* reactant complex (RC) of the protolysis WO₂(OH)Cl(g) + H₂O(g) → WO₂(OH)₂(g) + HCl(g), calculated as a singlet: ωB97X-D3(BJ) W–Cl distance (bond broken in the reaction) 2.31 Å, tungsten-chlorine bond order from Mayer analysis for the bond that the reaction breaks 0.96, H–O distance (bond broken in the reaction) 0.97 Å, hydrogen-oxygen bond order from Mayer analysis for the bond that the reaction breaks 0.96, W-O internuclear distance for the bond formed in going from reactants to products 2.39 Å, W-O MBO (bond formed on reaction) 0.26
* WOCl₄ + GeH₃ → WOCl₃ + GeH₃Cl (abstraction, gas phase): ωB97X-D3(BJ) length of the reacting W–Cl bond in the first reactant 2.28 Å, MBO(W–Cl) for the reacting bond in the first reactant 1.10, Hirshfeld atomic charge on tungsten in reactant 1 0.69 e
* gas-phase conversion of WH₃(O)Cl to WH₄(O) via protonolysis by H₂ with release of HCl: ωB97X-D3(BJ) length of the reacting W–Cl bond in the first reactant 2.27 Å, MBO(W–Cl) for the reacting bond in the first reactant 1.09, Hirshfeld atomic charge on tungsten in reactant 1 0.56 e, r_H–H (reacting bond, reactant 2) 0.76 Å, H-H Mayer bond order (reacting bond, second reactant) 1.00
* the gas-phase protolysis WO2Cl2 + CH3CH(CH3)OH → WO2(CH3CH(CH3)O)Cl + HCl: ωB97X-D3(BJ) length of the reacting W–Cl bond in the first reactant 2.25 Å, MBO(W–Cl) for the reacting bond in the first reactant 1.09, Hirshfeld atomic charge on tungsten in reactant 1 0.78 e, H–O bond length (reacting bond, second reactant) 0.96 Å, H-O Mayer BO (reacting bond, reactant 2) 0.98
* homogeneous gas reaction in which WHCl₅ and SiH₄ swap ligands to yield WH₂Cl₄ and SiH₃Cl: ωB97X-D3(BJ) length of the reacting W–Cl bond in the first reactant 2.28 Å, MBO(W–Cl) for the reacting bond in the first reactant 1.12, Hirshfeld atomic charge on tungsten in reactant 1 0.53 e, Si–H bond length (reacting bond, second reactant) 1.48 Å, Si-H Mayer BO (reacting bond, reactant 2) 0.96, Hirshfeld (stockholder) charge of silicon in the second reactant 0.29 e
* transition state of the gas-phase ligand exchange WCl6 + Al(N(CH3)2)3 → W(N(CH3)2)Cl5 + Al(N(CH3)2)2Cl, reaction step 2 of 2 on the singlet potential energy surface: ωB97X-D3(BJ) W–Cl distance (bond broken in the reaction) 2.59 Å, tungsten-chlorine bond order from Mayer analysis for the bond that the reaction breaks 0.60, Al–N distance (bond broken in the reaction) 1.98 Å, aluminum-nitrogen bond order from Mayer analysis for the bond that the reaction breaks 0.57, W-N internuclear distance for the bond formed in going from reactants to products 2.34 Å, W-N MBO (bond formed on reaction) 0.61